Simulation summary

| Crystal | Case | Method | Remark | Electron ionization (EI) cross-section peak energy [eV] |
|---|---|---|---|---|
| gaseous AlMe(NH3) | name: ammine(methyl)aluminium | binary-encounter-Bethe (BEB) theory on G0W0 levels//ωB97X-D3(BJ) | not checked against measurements | 57 |
| gaseous AlCl2(NHMe) | name: dichloro(methylamido)aluminium | binary-encounter-Bethe (BEB) theory on G0W0 levels//ωB97X-D3(BJ) | not checked against measurements | 70 |
| gaseous SbMe2(OSiMe3) | name: dimethyl(trimethylsiloxo)antimony | binary-encounter-Bethe (BEB) theory on G0W0 levels//ωB97X-D3(BJ) | not checked against measurements | 69 |
| gaseous Te(OH)(OtBu) | name: (tert-butoxo)(hydroxo)tellurium | binary-encounter-Bethe (BEB) theory on Hartree-Fock orbitals with an ωB97M-V threshold | not checked against measurements | 76 |
| gaseous pyrrolidine | - | binary-encounter-Bethe (BEB) theory on G0W0 levels//ωB97X-D3(BJ) | not checked against measurements | 74 |
| gaseous BiI2 | name: bismuth diiodide | binary-encounter-Bethe (BEB) theory on G0W0 levels//ωB97X-D3(BJ) | not checked against measurements | 50 |
| gaseous SH(NEt2) | name: (diethylamido)hydridosulfur | binary-encounter-Bethe (BEB) theory on G0W0 levels//ωB97X-D3(BJ) | not checked against measurements | 71 |
| gaseous ZnMe(hfac) | name: (hexafluoroacetylacetonato)(methyl)zinc | binary-encounter-Bethe (BEB) theory on G0W0 levels//ωB97X-D3(BJ) | not checked against measurements | 106 |
| gaseous AlCl2(StBu) | name: (tert-butanethiolato)dichloroaluminium | binary-encounter-Bethe (BEB) theory on G0W0 levels//ωB97X-D3(BJ) | not checked against measurements | 68 |
| gaseous GeMe3(OSiH3) | name: trimethyl(siloxy)germane | binary-encounter-Bethe (BEB) theory on G0W0 levels//ωB97X-D3(BJ) | not checked against measurements | 70 |
| gaseous iPr-amd | name: the neutral radical of the N,N'-diisopropylacetamidinato ligand | binary-encounter-Bethe (BEB) theory on G0W0 levels//ωB97X-D3(BJ) | not checked against measurements | 74 |
| gaseous BCl3(PMe3) | name: trichloro(trimethylphosphine)boron | binary-encounter-Bethe (BEB) theory on G0W0 levels//ωB97X-D3(BJ) | not checked against measurements | 68 |